AgCo2Sc (P4/mmm) by HSE12s -> magnetization M 0.6 μB/atom